{"formula": "In3AlNi2Co2", "sg": "I4mm", "xc": "DFT-r2SCAN", "remark": "doubtful: it includes the strain energy of another functional's geometry", "formation enthalpy [eV/atom]": -0.1}
{"formula": "Zn2HgCd2Te5", "sg": "Cm", "xc": "DFT-PBEsol", "remark": "doubtful: it includes the strain energy of another functional's geometry", "formation enthalpy [eV/atom]": -0.3}
{"formula": "W2TaN3", "sg": "P-62c", "xc": "SevenNet-0 (machine-learned potential)", "formation enthalpy [eV/atom]": -0.4}
{"formula": "rocksalt manganese(II) oxide", "sg": "Fm-3m", "xc": "optB88-vdW", "remark": "not the ground state", "formation enthalpy [eV/atom]": -1.5, "experiment": "formation enthalpy = -385 kJ/mol, or -2 eV/atom (cubic, 298 K)"}
{"formula": "alpha-Pd3Nb", "xc": "DFT-PBEsol", "remark": "doubtful: it includes the strain energy of another functional's geometry", "formation enthalpy [eV/atom]": -0.4}
{"formula": "Cs4SnGeCl12", "sg": "R-3m", "xc": "DFT-PBEsol", "formation enthalpy [eV/atom]": -1.6}
{"formula": "SrCaSTe", "sg": "R3m", "xc": "PBE+D3(BJ)", "remark": "doubtful: it includes the strain energy of another functional's geometry", "formation enthalpy [eV/atom]": -2.0}
{"formula": "Sn2NiCo2S2", "sg": "C2/m", "xc": "PET-OMat-S (machine-learned potential)", "formation enthalpy [eV/atom]": -0.4}